Simulation summary

LDA on r2SCAN+rVV10 geometries predicts that a wurtzite Al₀.₆₇Sc₀.₃₃N(0001) film sandwiched between two Mo(110) electrodes under short-circuit boundary conditions (8 cation planes thick, ordered alloy with zigzag chains of the rarer cation, bcc Mo strained to fit the film, abrupt single-domain model, with 1/3 N removed and 1/3 O added for each outermost cation at its top interface) (remark: not checked against measurements) has a difference between the polarities in the two interfaces' mean electron barrier (polarized up minus down) of -0.28 eV and an energy difference between the polarities (polarized up minus down) of -0.31 J/m².
PBEsol gives atomic Fe on a single PtSe₂ sheet (1T polytype, isolated adatom) (remark: the same calculation in r2SCAN+rVV10 missed its lab check on barriers) a hopping diffusion barrier in the easiest direction of 0.638 eV.
HSE06 gives Si on In's site next to interstitial H in zinc-blende InP (F-43m) (charge +1, spin 1/2, about C3v symmetry, nucleus: H with 1 P at 1.58 Å and 1 Si at 1.75 Å, part of the defect, 1.58 Å from the atom with the most spin) (remark: this charge is never the stable one) an isotropic ¹H hyperfine coupling a of -85.3 MHz, an axial ¹H hyperfine coupling b (A∥ = a + 2b) of 26.9 MHz, a net spin on the atom (in its Voronoi cell) of 0.149 electrons, a net s spin on the atom (in its PAW sphere) of -0.021 electrons and a net p spin on the atom (in its PAW sphere) of 0.014 electrons.
r2SCAN ΔSCF on r2SCAN+rVV10 geometries gives an O atom (bonded to Mo) of intact adsorbed MoO2Cl2 on clean β-Ga₂O₃(010) surface (at a coverage of 0.73/nm²) (remark: its lab check passed, but had no case like this; the surface is metastable, as it has a lower form; at best metastable, as a reacted form is lower; less sure, as electrons probably drifted into a level that the hole pulls down) a core-level O 1s binding energy (from the vacuum level of the adsorbate-free surface, calibrated to one measured line) of 536.91 eV, a core-level O 1s binding-energy shift (relative to the substrate's own line) of 0.57 eV and a final-state (screening) part of the O 1s shift (relative to the substrate's own line) of -0.68 eV.